r²SCAN predicts that praseodymium oxytelluride (Pr2O2Te) (space group I4/mmm, No. 139) has an electron effective mass in the ab plane of 2.5 m_e and an electron effective mass along c of 7.2 m_e.
r²SCAN gives Ba2SiO4 (space group P21/m) a me* (15° from [101]) of 0.44 m_e, an electron m* (∥ b) of 0.46 m_e and a me* (2° from [10−1]) of 0.59 m_e.
r2SCAN+U+rVV10 gives VInK2Br6 (space group P-1, No. 2) a me*[100] of 0.57 m_e.
r2SCAN+U+rVV10 predicts that InMnCsCl4 (space group P21/m, No. 11) has a me*[100] of 0.61 m_e, an electron m* (∥ b) of 1.0 m_e and an effective mass of electrons along the ab-plane normal of 12 m_e.
r2SCAN+rVV10 gives beryllium bromide (BeBr2) (space group Ibam, No. 72) an electron effective mass along c of 0.49 m_e, a me*[100] of 0.54 m_e and an electron m* (∥ b) of 0.63 m_e.
r2SCAN+rVV10 gives RbKGeS3 (space group C2/m) an electron m* (∥ b) of 0.74 m_e, a me* at 21° from the ab-plane normal of 0.80 m_e and a [10−1]-direction electron mass of 2.7 m_e.
r2SCAN+rVV10 gives K3Na2TlCl6 (space group C2/m) an electron m* (∥ b) of 0.69 m_e, a me* (18° from [101]) of 1.2 m_e and a me* (23° from [10−1]) of 2.4 m_e.
r2SCAN+U gives Li3WP2O8 (space group C2/m, No. 12) a conduction-band effective mass along the bc-plane normal of 2.5 m_e, an electron m* (∥ b) of 2.6 m_e and an electron effective mass along c of 5.7 m_e.
r2SCAN+U gives FeBaRb2O4 (space group I-4, No. 82) an electron effective mass in the ab plane of 4.0 m_e and an electron effective mass along c of 13 m_e.
r²SCAN gives Ruddlesden-Popper strontium orthotitanate an electron effective mass in the ab plane of 0.45 m_e.
r2SCAN+rVV10 predicts that ZnMgRbBr5 (space group C2/c, No. 15) has a me* at 6° from the ab-plane normal of 0.33 m_e, an electron m* (∥ b) of 0.34 m_e and an effective electron mass at 6° to the a direction of 0.39 m_e.
r2SCAN+rVV10 predicts that C8H5CrNO3 (space group P21/c, No. 14) has an electron effective mass along c of 4.5 m_e, a conduction-band effective mass along the bc-plane normal of 14 m_e and an electron m* (∥ b) of 18 m_e.
r2SCAN+U+rVV10 predicts that V2MgCl6 (space group C2/m, No. 12) has an electron m* (∥ b) of 2.2 m_e, an effective electron mass at 5° to the a direction of 4.4 m_e and a me* at 5° from the ab-plane normal of 30 m_e.
r²SCAN predicts that calcium zirconate (CaZrO3) (space group Pbam, No. 55) has a me*[100] of 0.51 m_e, an electron m* (∥ b) of 0.62 m_e and an electron effective mass along c of 2.6 m_e.
r²SCAN predicts that TaPaIn2O8 (space group Cmmm, No. 65) has an electron m* (∥ b) of 5.9 m_e and a me*[100] of 17 m_e.
r²SCAN gives SrGaCmO4 (space group I4mm, No. 107) an electron effective mass in the ab plane of 0.98 m_e and an electron effective mass along c of 1.4 m_e.
r²SCAN gives ordered In1.5Ga0.5F3 (space group Fmmm, No. 69) a me*[100] of 0.16 m_e, an electron effective mass along c of 1.1 m_e and an electron m* (∥ b) of 3.1 m_e.
r2SCAN+U+rVV10 predicts that VBr2·2H2O (space group C2/m, No. 12) has a me* at 24° from the ab-plane normal of 0.96 m_e, a [10−1]-direction electron mass of 1.4 m_e and an electron m* (∥ b) of 28 m_e.
r2SCAN+rVV10 predicts that Rb2Tl2GeO4 (space group P21/m) has an effective electron mass at 2° to the a direction of 0.50 m_e, an electron m* (∥ b) of 0.72 m_e and a me* at 2° from the ab-plane normal of 9.0 m_e.
r²SCAN gives AgAl2O6As (space group C2/c, No. 15) a me* at 14° from the ab-plane normal of 0.40 m_e, an electron m* (∥ b) of 0.46 m_e and an effective electron mass at 14° to the a direction of 0.48 m_e.
r2SCAN+rVV10 gives Li2KBr3 (space group Immm, No. 71) a me*[100] of 0.37 m_e, an electron effective mass along c of 0.38 m_e and an electron m* (∥ b) of 0.40 m_e.
r²SCAN predicts that LaAsS3 (space group Pna21, No. 33) has a me*[100] of 1.8 m_e, an electron m* (∥ b) of 1.9 m_e and an electron effective mass along c of 2.1 m_e.
r²SCAN predicts that NbBa2O3N (space group Immm, No. 71) has an electron m* (∥ b) of 0.16 m_e and a me*[100] of 0.27 m_e.
r2SCAN+rVV10 gives Se (space group C2/m) an electron m* (∥ b) of 0.23 m_e, a me* (3° from [10−1]) of 0.28 m_e and a me* at 28° from the ab-plane normal of 0.44 m_e.